Simulation summary

Crystal  Case  Theory  Remark  Water coverage [H2O per nm²]
monoclinic Hf0.5Zr0.5O2 (P21/c) (100) surface  with water at a chemical potential of -1.5 eV from a free molecule's energy at 0 K, lowest termination found  r²SCAN+rVV10  not checked against measurements  7.3
monoclinic ZrO2 (P21/c) (001) surface  with water at a chemical potential of -1.5 eV from a free molecule's energy at 0 K, lowest termination found  r²SCAN+rVV10  not checked against measurements  3.7
polar orthorhombic HfO2 (Pca2_1) (111) surface  polar axis c, with water at a chemical potential of -1.5 eV from a free molecule's energy at 0 K, lowest termination found, mean of both sides, with OH⁻ added on the polarization's positive face and H⁺ added on its negative one  r²SCAN+rVV10  not checked against measurements  1.1